Computed values

NiAs-type palladium monoantimonide, neutral Sb-on-Pd antisite defect, supercell size: 32 atoms / DFT (PBEsol) / mean outward shift of the defect site's first shell of neighbours 0.131 Å / largest shift of a host atom 0.181 Å
zinc-blende aluminium nitride, neutral Al vacancy, supercell size: 54 atoms / DFT (PBE) / mean outward shift of the defect site's first shell of neighbours 0.220 Å / largest shift of a host atom 0.220 Å
Ta2V [I4/mmm, tetragonal], neutral vanadium vacancy, supercell size: 27 atoms / DFT (PBEsol) / mean outward shift of the defect site's first shell of neighbours -0.085 Å / largest shift of a host atom 0.086 Å
WMoS2Se2 [P3m1], neutral Mo vacancy (next to 6 Se), 36-atom cell / PBE+D3(BJ) / mean outward shift of the defect site's first shell of neighbours -0.104 Å / largest shift of a host atom 0.118 Å
Ga2S2Te [I41md], neutral Ga vacancy, 30-atom cell / DFT (PBE) / mean outward shift of the defect site's first shell of neighbours -0.279 Å / largest shift of a host atom 1.142 Å
La2SbF2Cl [P4mm, tetragonal], neutral F vacancy, supercell size: 24 atoms / DFT (PBE) / mean outward shift of the defect site's first shell of neighbours 0.001 Å / largest shift of a host atom 0.245 Å
Nb2S3Se [P3m1], neutral S vacancy (site 2 of 3), 24-atom cell / PBE+D3(BJ) / mean outward shift of the defect site's first shell of neighbours 0.173 Å / largest shift of a host atom 0.316 Å
Zr3GeO8 [I-42m, tetragonal], neutral Ge-on-Zr antisite defect (8-fold site), supercell size: 24 atoms / DFT (r2SCAN) / mean outward shift of the defect site's first shell of neighbours -0.056 Å / largest shift of a host atom 0.160 Å
NbReSi [P31m, trigonal], neutral Si vacancy (6-fold site), supercell size: 27 atoms / DFT (PBEsol) / mean outward shift of the defect site's first shell of neighbours -0.092 Å / largest shift of a host atom 0.102 Å
NaSi2N3 [Cm, monoclinic], neutral Na vacancy, supercell size: 36 atoms / DFT (r2SCAN) / mean outward shift of the defect site's first shell of neighbours 0.075 Å / largest shift of a host atom 0.157 Å
Zr4CoAu [I422], neutral Zr-on-Co antisite, 24-atom cell / DFT (PBE) / mean outward shift of the defect site's first shell of neighbours 0.132 Å / largest shift of a host atom 0.151 Å
AuIn2 [P4/nmm, tetragonal], neutral In vacancy (next to 1 Au and 12 In), supercell size: 24 atoms / DFT (PBE) / mean outward shift of the defect site's first shell of neighbours -0.049 Å / largest shift of a host atom 0.110 Å
ordered HfSn0.5Si0.5O4 [I-4m2, tetragonal], neutral Sn-on-Hf antisite defect (8-fold site), supercell size: 24 atoms / DFT (PBE) / mean outward shift of the defect site's first shell of neighbours 0.018 Å / largest shift of a host atom 0.071 Å
Mo2GaC MAX phase [P63/mmc], neutral Mo vacancy, 32-atom cell / DFT (r2SCAN) / mean outward shift of the defect site's first shell of neighbours -0.089 Å / largest shift of a host atom 0.092 Å
TiNb2TaC4 [P2/m, monoclinic], neutral Nb-on-Ti antisite defect, supercell size: 32 atoms / DFT (r2SCAN) / mean outward shift of the defect site's first shell of neighbours 0.023 Å / largest shift of a host atom 0.026 Å
ThSiS [I4/mmm, tetragonal], neutral Si vacancy, supercell size: 30 atoms / DFT (r2SCAN) / mean outward shift of the defect site's first shell of neighbours 0.064 Å / largest shift of a host atom 0.162 Å
HfNbN2 [P3m1, trigonal], neutral N vacancy, supercell size: 36 atoms / DFT (PBEsol) / mean outward shift of the defect site's first shell of neighbours 0.004 Å / largest shift of a host atom 0.069 Å
ordered Bi2Se1.5Te1.5 [Cm, monoclinic], neutral Se vacancy (site 1 of 3), supercell size: 30 atoms / r2SCAN+D3(BJ) / mean outward shift of the defect site's first shell of neighbours -0.112 Å / largest shift of a host atom 0.261 Å
In2AlPAs2 [Cm, monoclinic], neutral P vacancy, supercell size: 36 atoms / DFT (PBE) / mean outward shift of the defect site's first shell of neighbours -0.196 Å / largest shift of a host atom 0.617 Å
Hf2Zr2C3N [R3m, rhombohedral], neutral C vacancy (next to 6 Hf), supercell size: 32 atoms / DFT (PBEsol) / mean outward shift of the defect site's first shell of neighbours 0.067 Å / largest shift of a host atom 0.080 Å
Au2In3Sn [R3m, rhombohedral], neutral Au-on-Sn antisite defect, supercell size: 24 atoms / DFT (PBEsol) / mean outward shift of the defect site's first shell of neighbours 0.045 Å / largest shift of a host atom 0.138 Å
ordered AlAs0.75Sb0.25 [Pmm2, orthorhombic], neutral As-on-Sb antisite defect, supercell size: 32 atoms / DFT (r2SCAN) / mean outward shift of the defect site's first shell of neighbours -0.144 Å / largest shift of a host atom 0.146 Å
Fe6PtNi [P4/mmm], neutral Ni vacancy, 32-atom cell / DFT (PBEsol) / mean outward shift of the defect site's first shell of neighbours -0.080 Å / largest shift of a host atom 0.086 Å
ordered Ta0.5Nb0.5Co2 [F-43m, cubic], neutral Co vacancy, supercell size: 24 atoms / DFT (PBEsol) / mean outward shift of the defect site's first shell of neighbours -0.060 Å / largest shift of a host atom 0.066 Å
SiGe [I-4m2], neutral Si vacancy (next to 2 Ge and 2 Si), 30-atom cell / DFT (r2SCAN) / mean outward shift of the defect site's first shell of neighbours -0.207 Å / largest shift of a host atom 0.345 Å
ferroelectric LiTaO3 [R3c], neutral Ta vacancy, 40-atom cell / DFT (r2SCAN) / mean outward shift of the defect site's first shell of neighbours 0.240 Å / largest shift of a host atom 0.713 Å
SrAg4PSb [R3m], neutral Ag-on-Sr antisite, 28-atom cell / DFT (PBEsol) (remark: doubtful: the result may have an error that comes from the set-up or the analysis) / mean outward shift of the defect site's first shell of neighbours -0.105 Å
ordered ZnS0.5Se0.5 [R3m, rhombohedral], neutral Se vacancy (site 2 of 2), supercell size: 32 atoms / DFT (r2SCAN) / mean outward shift of the defect site's first shell of neighbours -0.274 Å / largest shift of a host atom 0.626 Å
InAl5As6 [Cm], neutral Al vacancy (site 3 of 5), 36-atom cell / DFT (PBEsol) / mean outward shift of the defect site's first shell of neighbours -0.241 Å / largest shift of a host atom 0.600 Å
HfZr [P-6m2], neutral Hf vacancy, 36-atom cell / DFT (PBEsol) / mean outward shift of the defect site's first shell of neighbours -0.014 Å / largest shift of a host atom 0.030 Å
ordered Ta0.6Nb0.4C [R-3m, rhombohedral], neutral Nb vacancy, supercell size: 40 atoms / DFT (PBE) / mean outward shift of the defect site's first shell of neighbours 0.030 Å / largest shift of a host atom 0.085 Å
ZrWSi [P31m, trigonal], neutral Zr-on-W antisite defect, supercell size: 27 atoms / DFT (r2SCAN) / mean outward shift of the defect site's first shell of neighbours 0.088 Å / largest shift of a host atom 0.132 Å